We ran revTPSS on PdAu<sub>2</sub>Cu<sub>3</sub>Sn<sub>2</sub> in Pm and found that its calculated band gap is 0.0 eV.